DFT results

Calculations on ScPtSi2 (Cmcm) with r2SCAN yield an absorptive part ε2 of the interband dielectric function averaged from 800 to 2500 nm of 28.
Calculations on Cu₂YS₃ (C2/m, no. 12) with r2SCAN yield an absorptive part ε2 of the interband dielectric function averaged from 800 to 2500 nm of 5.7.
With r2SCAN, we obtain for Mg2Ru5SiP2 (P4/mbm) an absorptive part ε2 of the interband dielectric function averaged from 800 to 2500 nm of 20.
Calculations on Sn₃IrY (I4mm, no. 107) with r2SCAN yield an absorptive part ε2 of the interband dielectric function averaged from 800 to 2500 nm of 33.
Calculations on divanadium carbide (V₂C) (P3̄m1, no. 164) with r2SCAN yield an absorptive part ε2 of the interband dielectric function averaged from 800 to 2500 nm of 44.
With r2SCAN, we obtain for SnSc₄AsTe₂ (P2/m, no. 10) an absorptive part ε2 of the interband dielectric function averaged from 800 to 2500 nm of 9.8.
Calculations on Au₂Mg (Cmcm, no. 63) with r2SCAN yield an absorptive part ε2 of the interband dielectric function averaged from 800 to 2500 nm of 40.
With r2SCAN, we obtain for Zn₂Cu₅Sc (P4/mmm, no. 123) an absorptive part ε2 of the interband dielectric function averaged from 800 to 2500 nm of 31.
Calculations on ZrPtCuSi2 (I-4m2) with r2SCAN yield an absorptive part ε2 of the interband dielectric function averaged from 800 to 2500 nm of 32.
Calculations on Ru₂YBC (Cmcm, no. 63) with r2SCAN yield an absorptive part ε2 of the interband dielectric function averaged from 800 to 2500 nm of 35.
With r2SCAN, we obtain for ScIr6Al5 (Immm) an absorptive part ε2 of the interband dielectric function averaged from 800 to 2500 nm of 30.
Calculations on Ir₄RhFe (Pmmm, no. 47) with r2SCAN yield an absorptive part ε2 of the interband dielectric function averaged from 800 to 2500 nm of 97.
Calculations on Ga₆CuNi₅ (Cmmm, no. 65) with r2SCAN yield an absorptive part ε2 of the interband dielectric function averaged from 800 to 2500 nm of 8.9.
With r2SCAN, we obtain for RhZrSi (Pnma, no. 62) an absorptive part ε2 of the interband dielectric function averaged from 800 to 2500 nm of 25.
With r2SCAN, we obtain for Au₂AgMg₂ (C2/m, no. 12) an absorptive part ε2 of the interband dielectric function averaged from 800 to 2500 nm of 28.
With r2SCAN, we obtain for InPtNd (P6̄2m, no. 189) an absorptive part ε2 of the interband dielectric function averaged from 800 to 2500 nm of 26.
Calculations on InPtZr (P6̄2c, no. 190) with r2SCAN yield an absorptive part ε2 of the interband dielectric function averaged from 800 to 2500 nm of 26.
Calculations on AgAu2 (P-3m1) with r2SCAN yield an absorptive part ε2 of the interband dielectric function averaged from 800 to 2500 nm of 18.
With r2SCAN, we obtain for In₃Ag₂PdY₃ (P6̄2m, no. 189) an absorptive part ε2 of the interband dielectric function averaged from 800 to 2500 nm of 29.
Calculations on Ni₂VNb (P4/mmm, no. 123) with r2SCAN yield an absorptive part ε2 of the interband dielectric function averaged from 800 to 2500 nm of 51.
With r2SCAN, we obtain for Ta₂Ti₃C₄ (C2/m, no. 12) an absorptive part ε2 of the interband dielectric function averaged from 800 to 2500 nm of 28.
Calculations on Sn₆Ni₆Ca (Immm, no. 71) with r2SCAN yield an absorptive part ε2 of the interband dielectric function averaged from 800 to 2500 nm of 33.
With r2SCAN, we obtain for La5RhIn2 (Pbam) an absorptive part ε2 of the interband dielectric function averaged from 800 to 2500 nm of 39.
With r2SCAN, we obtain for Au₅Y (Cm, no. 8) an absorptive part ε2 of the interband dielectric function averaged from 800 to 2500 nm of 39.
With r2SCAN, we obtain for Au₈Mg₂Sb (C2/m, no. 12) an absorptive part ε2 of the interband dielectric function averaged from 800 to 2500 nm of 61.
With r2SCAN, we obtain for Bi₃Zn₃Zr₁₀ (P6̄2m, no. 189) an absorptive part ε2 of the interband dielectric function averaged from 800 to 2500 nm of 37.
With r2SCAN, we obtain for Bi₄Ti₃Y (Fmmm, no. 69) an absorptive part ε2 of the interband dielectric function averaged from 800 to 2500 nm of 32.
With r2SCAN, we obtain for Ir₇Rh₃ (C2/m, no. 12) an absorptive part ε2 of the interband dielectric function averaged from 800 to 2500 nm of 59.
Calculations on InRb₄Ge₃Br₁₂ (Im3̄m, no. 229) with r2SCAN+rVV10 yield an absorptive part ε2 of the interband dielectric function averaged from 800 to 2500 nm of 0.34.
Calculations on Au₂CuTi (Pmmn, no. 59) with r2SCAN yield an absorptive part ε2 of the interband dielectric function averaged from 800 to 2500 nm of 33.
With r2SCAN, we obtain for Al₈Au₄BaSi (P4mm, no. 99) an absorptive part ε2 of the interband dielectric function averaged from 800 to 2500 nm of 40.
Calculations on Sn₂Sr₃N₂ (I4/mmm, no. 139) with r2SCAN yield an absorptive part ε2 of the interband dielectric function averaged from 800 to 2500 nm of 10.